Compound, Space group, Case, Method, Remark, Result
wurtzite GaN, P63mc, "In on Ga's site next to a vacancy of Ga, charge -1, spin 1, about Cs symmetry, nucleus: Ga with 4 N at 1.92 to 1.96 Å, 1.92 Å from the atom with the most spin, mean of 2 alike", PBEsol on HSE06 geometries, the isotropic part lacks core polarization, isotropic hf interaction constant a of ⁶⁹Ga -41.4 MHz; anisotropic part (A∥ − a_iso)/2 of the ⁶⁹Ga hyperfine interaction 0.59 MHz
a Si dangling bond (backed by three Si) near the interface of HfSiO4 on Si(001), -, "0.5 Å into the Si from interface 2, the lower (001) face of Si against HfSiO4, total charge 0, reaction: Si• + H2O → Si-OH + H", LC-ωPBE, "one path at one site in one model; the released atom ends up bonded, not free; an end point may not be fully relaxed; more than one step, with one saddle converged; the path dips below its start; not checked against measurements", forward barrier height 1.00 eV
InGaZnO₄, P2/m, "point defect W(Ga), Ga and Zn ordered in rows, charge +2, spin 1/2, about Cs symmetry, nucleus: Ga with 4 O at 1.87 to 1.92 Å, 3.26 Å from the atom with the most spin", HSE, sensitive to the k-mesh, ⁶⁹Ga quadrupolar coupling constant CQ -11.3 MHz; EFG asymmetry parameter η 0.81; N↑ − N↓ in the atom's Voronoi cell 0.015 electrons; s-orbital spin population in the atom's PAW sphere 0.009 electrons; site-projected net spin of p character (PAW sphere) 0.006 electrons; d-orbital spin population in the atom's PAW sphere 0.001 electrons
substitutional vanadium on an tantalum site in a-Ta₅₀C₂₅N₂₅, -, avg. over sites, r²SCAN, not checked against measurements; a learned potential made the glass, E_f of the substitutional defect relative to bulk V and bulk Ta 0.08 eV